First-principles data

Ba3La3Ti4NbO18 in R3m was studied in r2SCAN, where its in-plane (ab) electron effective mass equals 1.7 m_0.
Ag3Cr(PO4)2 in C2/m was studied in r²SCAN+U, where its conduction-band effective mass along c equals 0.55 m_0, its effective mass of electrons normal to the (100) plane equals 0.60 m_0 and its electron effective mass along [010] equals 0.78 m_0.
Within r2SCAN, CaAc2H8 in Immm is found to have a conduction-band effective mass along c of 0.54 m_0, a conduction-band effective mass along a of 0.76 m_0 and an electron effective mass along [010] of 0.90 m_0.
calcium gallate (CaGa2O4) in Ama2 was studied in r2SCAN, where its conduction-band effective mass along c equals 0.35 m_0, its electron effective mass along [010] equals 0.40 m_0 and its conduction-band effective mass along a equals 0.42 m_0.
Ba3YU2O9 in Cm was studied in r²SCAN+U, where its electron effective mass along [010] equals 13 m_0, its conduction-band effective mass at 13° from the normal to the (001) plane equals 20 m_0 and its electron m* at 13° relative to the a axis equals 24 m_0.
Within r²SCAN+rVV10, C9H8MgN2O6 in Cc is found to have an electron effective mass along [010] of 12 m_0 and an electron m* at 11° relative to the a axis of 21 m_0.
CdCo(AsO4)(OH) in Pnma was studied in r²SCAN+U, where its conduction-band effective mass along c equals 0.32 m_0, its electron effective mass along [010] equals 0.37 m_0 and its conduction-band effective mass along a equals 0.40 m_0.
Within r2SCAN, KCaNb2O6F in Imma is found to have a conduction-band effective mass along a of 0.62 m_0, a conduction-band effective mass along c of 0.98 m_0 and an electron effective mass along [010] of 1.2 m_0.
Within r²SCAN+U, MgV4O10 in Pm is found to have an effective mass of electrons at an angle of 19° to the normal of the (100) plane of 2.5 m_0, an electron effective mass in a direction tilted 19 degrees from the c axis of 8.8 m_0 and an electron effective mass along [010] of 10 m_0.
Within r²SCAN+rVV10, Fr2MnS2 in Ibam is found to have a conduction-band effective mass along a of 0.28 m_0, an electron effective mass along [010] of 0.30 m_0 and a conduction-band effective mass along c of 0.33 m_0.
KGaSe3 in P1 was studied in r²SCAN+rVV10, where its conduction-band effective mass at 12° to the b direction equals 0.85 m_0, its electron effective mass in a direction tilted 24 degrees from the c axis equals 1.3 m_0 and its effective mass of electrons at an angle of 12° to the normal of the (100) plane equals 1.8 m_0.
In2GeS4 in Pnma was studied in r2SCAN, where its electron effective mass along [010] equals 0.22 m_0, its conduction-band effective mass along a equals 0.30 m_0 and its conduction-band effective mass along c equals 0.46 m_0.
K3TiCl6 in P21/c was studied in r²SCAN+U+rVV10, where its conduction-band effective mass along c equals 6.6 m_0 and its electron effective mass along [010] equals 15 m_0.
BaMn2TiSi2O10 in P21/m was studied in r²SCAN+U, where its conduction-band effective mass along a equals 2.7 m_0 and its electron effective mass along [010] equals 3.5 m_0.
Cr7TiO12 in P1 was studied in r²SCAN+U, where its electron effective mass at 7° from [1−1−1] equals 2.3 m_0, its electron effective mass at 14° from [1−11] equals 2.6 m_0 and its electron effective mass at 9° from [110] equals 9.6 m_0.
Rb5H4At in C2/m was studied in r²SCAN+rVV10, where its electron effective mass at 6° from [101] equals 0.91 m_0, its electron effective mass along [010] equals 1.3 m_0 and its electron effective mass at 5° from [10−1] equals 1.5 m_0.